attack of HF(aq) that breaks the Si–N bond of Si(NHSiH₃)₂(NH₂)-NHSiH₃ (a cluster representing silicon nitride), microsolvated by 3 extra waters, 1 mol/L etchant, associative route | r²SCAN-D4/SMD//B3LYP-D4 (remark: this method missed its lab check; the change with temperature is unreliable; probably overstates the barrier, as another protonated group would leave first; ωB97M-V's Si-N barriers are far below those from measured etch rates) | log10 of the per-bond transition state theory rate in s⁻¹ at 80 °C in 1 M etchant: 3.2
4H-SiC, native Si interstitial (Siᵢ), 4H polytype, charge +1, spin 1/2, about C1 symmetry, nucleus: C with 4 Si at 1.87 to 1.90 Å, 6.64 Å from the atom with the most spin | r²SCAN on HSE06 geometries (remark: this charge is never the stable one; probably depends on the cell's size; sensitive to the k-mesh; rough, as it's sensitive to the k-mesh; in a test radical the isotropic part was over 25% off the all-electron value) | ¹³C isotropic hyperfine parameter a_iso: 29.5 MHz | ¹³C anisotropic hyperfine parameter b (A∥ = a + 2b): -0.36 MHz
parallel bilayer of CdI2-type ZnCl2 with its upper layer shifted 5/6 of the cell's long diagonal from AbC CaB stacking, lateral sites named A, B, C from below, anions in upper case, cations in lower case, AbC AbC at 1/3 | r²SCAN+rVV10 (remark: not checked against measurements) | total energy relative to the AbC AbC-stacked bilayer: 29.44 meV per unit cell | interlayer separation measured between the facing planes of atoms: 3.427 Å
amorphous In2O3, O atom (neighbours In at 2.11 Å (which has 5 O), In at 2.14 Å (6 O), In at 2.18 Å (5 O); 3.76 Å from the defect) at an O vacancy with one H 2.5 Å away (charge -1; as H on metal; the missing O was bonded to 3 In; the metals nearest to the vacant site are In at 1.7 Å, In at 2.0 Å, In at 2.5 Å, In at 3.3 Å and In at 4.0 Å) | LAK on r²SCAN geometries (remark: such values missed their lab check; a learned potential made the glass; it may ionize in a larger cell; metals trap two of the electrons, and in HSE06 such forms are almost never as stable as charge +1) | C_Q (e²qQ/h) of ¹⁷O: 4.54 MHz | electric field gradient asymmetry parameter: 0.54
Pd₂Si (No. 189), Fe₂P structure, under uniaxial tensile stress along [10-10] | r2SCAN (remark: past the first instability in r2SCAN) | relative change in volume ΔV/V_0 under 20% tensile strain: 3.1 % | relative change in volume ΔV/V_0 under 22.5% tensile strain: 3.8 % | relative change in volume ΔV/V_0 under 25% tensile strain: 4.7 % | relative change in volume ΔV/V_0 under 27.5% tensile strain: 5.6 % | relative change in volume ΔV/V_0 under 30% tensile strain: 6.5 % | relative change in volume ΔV/V_0 under 32.5% tensile strain: 7.4 %
amorphous In-Ga-Zn oxide (In:Ga:Zn = 5:1:3), O atom (bonded to 1 Ga and 3 Zn; 2.87 Å from the defect) at interstitial H (charge +1; as a hydroxyl; nearest metals Zn at 2.3 Å, Zn at 2.4 Å, Zn at 2.6 Å, In at 2.8 Å and Zn at 3.0 Å) | LAK on r²SCAN geometries (remark: such values missed their lab check; a learned potential made the glass) | C_Q (e²qQ/h) of ¹⁷O: -1.63 MHz
bare GaN(10-10) surface, reaction WF6 → WF5* + F* (dissociative adsorption), 0.99 nm² surface cell | HSE06-D3(BJ)//r²SCAN+rVV10 (remark: not checked against measurements) | adsorption energy of the reactant before it reacts (negative values mean binding): -2.56 eV | reaction energy relative to the separated reactants: -2.48 eV
amorphous indium gallium zinc oxide with an atomic ratio of In:Ga:Zn = 3:1:1, O atom (bonded to 3 In and 1 Zn; 3.96 Å from the defect) at an O vacancy with one H 3.9 Å away (charge +1; as H on metal; the missing O was bonded to 1 In and 3 Zn; the metals nearest to the vacant site are Zn at 2.0 Å, Zn at 2.1 Å, Zn at 2.4 Å, In at 2.5 Å and In at 3.0 Å) | r2SCAN (remark: such values missed their lab check; a learned potential made the glass) | C_Q (e²qQ/h) of ¹⁷O: -2.32 MHz | electric field gradient asymmetry parameter: 0.40
alpha-cristobalite SiO₂ (101) surface, single silanol coverage 4.9 /nm², reaction O-SiMe(OMe)2* + O3 → O-Si(OMe)2(OOOMe)* (oxidant's insertion; following O-H* + SiMe(OMe)3 → O-SiMe(OMe)2* + MeOH; the grafted Si is bonded to one O of the surface), 1.63 nm² surface cell | transition-state theory on HSE06-D3(BJ)//r²SCAN+rVV10 (remark: not checked against measurements; a spin crossing wasn't calculated; one determinant describes ozone poorly; other bonds change too) | log10 of the number of barrier crossings per second per free site from the gas at 1 Torr, 100 °C: -14.0 | log10 of the number of barrier crossings per second per free site from the gas at 1 Torr, 200 °C: -10.8 | log10 of the number of barrier crossings per second per free site from the gas at 1 Torr, 300 °C: -8.6 | log10 of the number of barrier crossings per second per free site from the gas at 1 Torr, 400 °C: -7.0 | log10 of the rate constant in s⁻¹ from the adsorbed state at 100 °C: -6.1 | log10 of the rate constant in s⁻¹ from the adsorbed state at 200 °C: -2.4
Ni2Si (Pnma), Ta on Ni's site, the lowest of the inequivalent sites, rich limits set by the pure elements or spontaneous vacancies, ignoring other compounds | RPBE on r²SCAN geometries (remark: not checked against measurements) | dissolution energy of Ta from bulk Ta (Ni-rich): 0.98 eV | dissolution energy of Ta from bulk Ta (Si-rich): 0.21 eV
interstitial Ag in amorphous La₂Si₂O₇, for q = 0, averaged over cells with only the lowest-energy site of each counted | r2SCAN (remark: a learned potential made the glass) | electrons lost by Ag according to Bader charge analysis: 0.14 e | spin moment of the whole cell (N↑ − N↓): 1 μ_B
O interstitial near the o-Hf₀.₅Zr₀.₅O₂(100)/a-SiO₂ interface, 0.4 Å into the orthorhombic Hf0.5Zr0.5O2 from interface 1, bonded to 1 Hf + 2 O at charge +2, bonded to 1 Hf + 1 Si + 1 Zr at charge -2, Fermi level at the VBM of orthorhombic Hf0.5Zr0.5O2, against O2 molecules | HISS (remark: one site in one model; its depth differs with its charge; not checked against measurements) | defect formation energy in charge state +1: -0.81 eV
single gallium adatom on the clean tantalum-terminated (0001) surface of θ-TaN | RPBE (remark: the same calculation in r2SCAN+rVV10 missed its lab check on metal adatoms) | adatom adsorption energy E_ads (gas-phase atom as zero, negative if bound): -3.003 eV
α-Al₂O₃, N–Cu defect pair (N_O–Cuᵢ), C1-symmetric defect with net charge 0 | RPBE at r²SCAN's lattice | average distance between the defect N atom and 2 neighboring Al atoms: 1.865 Å
amorphous indium gallium zinc oxide with an atomic ratio of In:Ga:Zn = 2:1:3, Ga atom (neighbours O at 1.81, 1.85, 1.87 and 1.88 Å; nearest metal Zn at 2.88 Å), quenched, defect-free, sample ID 4 | r2SCAN (remark: not checked against measurements; a learned potential made the glass) | initial-state contribution to the Ga 1s binding energy shift from the average over Ga atoms in the defect-free film: -0.20 eV
SiMe3(NMe2) adsorbed on β-Si3N4(0001) with 6.0 Cl and 6.0 NH per nm², molecularly adsorbed at 0.67 per nm² | HSE06-D3//r²SCAN+rVV10 (remark: not checked against measurements) | binding energy to the surface (negative if bound): -0.48 eV
zinc-blende CdTe (F-43m), Te on Cd's site, charge 0, atom: Cd with 4 Te at 2.76 to 2.88 Å, 4.6 Å from the defect | r2SCAN | ground-state Bader charge of Cd: 0.58 e | defect-induced change in the Bader charge on cadmium: -0.02 e
uncovered (0001) face of ruthenium, C atom (bonded to 3 H and C, and to Ru of the surface) of intact adsorbed Ru(acac)3, coverage 0.63 × 10¹⁴ cm⁻² | PBEsol ΔSCF on r²SCAN+rVV10 geometries (remark: not checked against measurements; partly dissociated, with a bond stretched by over 18%) | E_B(C 1s) + Φ(adsorbate-free surface) − E_B(C 1s of C bonded to 4 H in gas-phase CH₄): -0.77 eV
Bi cluster with 5 atoms on Rh(111), most stable structure located, not reacted with the substrate | RPBE (remark: the same calculation in r2SCAN+rVV10 missed its lab check; a larger cell may hold a lower, longer shape) | binding energy per atom relative to isolated adatoms (positive = bound): -0.09 eV | energy required to detach a single atom from the cluster onto the bare surface as an isolated adatom: -0.25 eV | per-atom atomization energy of the supported cluster, to free atoms and the bare surface: 3.55 eV
reaction 3 HfN(s) + NH3(g) → Hf3N4(s) + 3/2 H2(g) | rev-vdW-DF2 (remark: not checked against measurements) | reaction energy (electronic): -0.07 eV | thermodynamic driving force as ΔG of reaction at 200 °C, each gas at 1 bar: -0.45 eV | thermodynamic driving force as ΔG of reaction at 300 °C, each gas at 1 bar: -0.47 eV | thermodynamic driving force as ΔG of reaction at 400 °C, each gas at 1 bar: -0.50 eV
Ge–H oxidation in Ge(GeH₃)(SiH₃)₂–H (SiGe cluster model) by H₂O₂(aq), +3 explicit H2O, 1 M etchant, 1-step oxidation | PBE0-D3(BJ)/SMD//B3LYP-D4 (remark: this method missed its lab check; the change with temperature is unreliable; B3LYP-D4 and ωB97M-V disagree, so the saddle may be misplaced; ωB97M-V's barriers for Ge and SiGe are far above those from measured etch rates) | log10 of the per-bond transition state theory rate in s⁻¹ at 80 °C in 1 M etchant: -6.8
aqueous-phase TS2 for Si-C bond dissociation of the organosilicate low-k dielectric cluster Si(CH₃)(OH)₂-CH₃ by HF₂⁻, 3 further explicit waters, etchant at 1 mol/L, associative path; at this point: Si-C breaks and H transfer | B3LYP-D4/C-PCM | Si–C_LG distance (LG: leaving group): 2.343 Å | imaginary frequency magnitude: 662 cm⁻¹
a-GaZnO (Ga:Zn = 1:2), Ga atom (bonded to 4 O; 3.30 Å from the defect) at an O vacancy holding two H (charge 0; as two H on metals; the missing O was bonded to 2 Ga and 1 Zn; nearest metals Zn at 1.7 Å, Ga at 2.3 Å, Ga at 2.3 Å, Zn at 3.4 Å and Ga at 3.4 Å) | r2SCAN (remark: not checked against measurements; a learned potential made the glass; with the core hole its sign may differ) | initial-state contribution to the Ga 1s binding energy shift from the average over Ga atoms in the defect-free film: 0.44 eV | Ga 1s binding energy shift without final-state effects, relative to the same atom in the absence of the defect: 0.09 eV
oxygen vacancy (V_O) in amorphous indium zinc oxide with In:Zn = 2:1, N = 168 atoms, sample 3 | HSE06 + transition-state theory with r²SCAN prefactors (remark: a learned potential made the glass; not checked against measurements; corrected for the glass's own relaxation; a lower path may be missing) | log10 of the diffusion pre-exponential factor D_0 in cm²/s, charge state +2, 100 to 400 °C: -0.8
AlN(0001) with a 3:4 ratio of adsorbed F to top-layer Al, surface Al atom (bonded to F and 3 N; 1.8 Å below the adsorbate-free surface's top heavy atom) beside reacted ZnEt2 (split into C2H5Zn (on F) and C2H5 (on Al)), coverage 1.00 × 10¹⁴ cm⁻² | r²SCAN on r²SCAN+rVV10 geometries (remark: the slab has an unscreened polarization field; other products may be lower) | Bader charge on Al in the ground state: 2.43 e | net Bader charge of the core-ionized aluminum atom, core-hole charge included: 2.77 e
alpha-BeO, W interstitial (Wᵢ), minimum-energy geometry along the jump path | PBEsol (remark: a rival form or path lies close; not checked against measurements) | relaxation volume in charge state +2 with the Fermi level at the valence band maximum: 22.1 Å3 | relaxation volume of the defect with charge +2, electron chemical potential at the CBM: 37.5 Å3
Pca2₁ ZrO₂ with 6.25% Ho on cation sites, compensated by vacancies on 1.56% of O sites, stress-free, one SQS (Zr₃₀Ho₂O₆₃), homogeneous switching, polar layers become spacers and spacers become polar | LDA (remark: not checked against measurements) | energy barrier to polarisation reversal, ΔE_b: 29.3 meV per formula unit | energy difference between the reversed and initial states at fixed dopant positions: 17.0 meV per formula unit | ferroelectric polarization P_s along c, half of the total reversal 2P_s: 50.0 μC cm⁻²
Mo (No. 229), Ru-O pair (Ru on Mo's site and interstitial O), supercell, N_sites = 108 | r2SCAN (remark: not checked against measurements; the interaction reaches far, so further shells and periodic images may matter; only an order of magnitude, with no vibrational entropy) | base-10 logarithm of the mass-action constant for pair formation at 100 °C (dilute solution, concentrations per host atom): 4.0 | base-10 logarithm of the mass-action constant for pair formation at 400 °C (dilute solution, concentrations per host atom): 2.8
thermal Co ALD on Co(0001) using Co(Me-amd)2 followed by N₂O, doses: 10 Pa for 2 s then 100 Pa for 10 s, with 5 s purges, Me-amd: N,N'-dimethylacetamidinate | a mean-field microkinetic model on rev-vdW-DF2 (worse than guessing on published processes) (remark: this model missed its lab check; may miss an oxide, with no Hubbard U; the model has no sink for the precursor's carbon, so any that stays limits growth; saturation is unsure, as dense layers rebuild the surface; rests on which adsorbates are assumed to crowd each other; the precursor may go on decomposing, so the real window may end far lower; the film may be impure) | ALD window start temperature (temperature scan 50 to 400 °C): 300 °C
ScF₃(100) (6-fold coordinated site), reaction ScBr3* → Sc vacancy + ScBr3(g) at a top Sc atom (originally bonded to 6 F), 1.62 nm² surface cell | RPBE//r²SCAN+rVV10 (remark: not checked against measurements; a state may be metastable; includes a rearrangement of the surface; the vacancy's form may be peculiar to r2SCAN+rVV10) | energy cost of releasing the etch product from the surface into the gas phase: 2.42 eV
ferroelectric Pca21-phase Hf₀.₅Zr₀.₅O₂ with uncompensated V_O (1.56% of O sites), biaxially strained (+2%) (111) film, single Hf₁₆Zr₁₆O₆₃ SQS, coherent polarization reversal through the tetragonal structure | PBEsol (remark: the same calculation in r2SCAN+rVV10 missed its lab check; real films switch at far lower fields) | forward intrinsic coercive field (maximum-slope estimate from the switching path): 10.8 MV/cm | intrinsic coercive field from the maximum slope of the switching path, backward: 10.4 MV/cm
interstitial proton attached to O at the 180° domain wall lying in the (110) plane of the polar o-phase (Pca2₁) of Hf₀.₅Zr₀.₅O₂, tetragonal pattern inverted, polar layers in registry, alternating cation planes along c, charge state +1, defect at fractional (0.25, 0.75, 0.25) of the non-polar parent, O site with 3-fold coordination, 74 Å² of wall area per defect, wall motion with oxygen crossing the cation plane | HSE06 on r²SCAN+rVV10 geometries (remark: not checked against measurements; depends on the cell's width) | activation energy for motion of an equal area of pristine domain wall: 0.283 eV